Calculated properties

* a Si dangling bond (backed by three C) near the interface of SiO2 on 4H-SiC(1-100), 0.3 Å into the 4H-SiC from interface 1: HSE06 (remark: one site in one model; this method failed its lab check) optical charge-transition level from charge +1 to 0, relative to the 4H-SiC VBM 2.38 eV, relaxation energy after the vertical transition from charge +1 to 0 0.81 eV, optical charge-transition level from charge 0 to +1, relative to the 4H-SiC VBM 0.64 eV, relaxation energy after the vertical transition from charge 0 to +1 0.93 eV, configuration coordinate displacement ΔQ for the +1/0 transition 1.9 amu^½ Å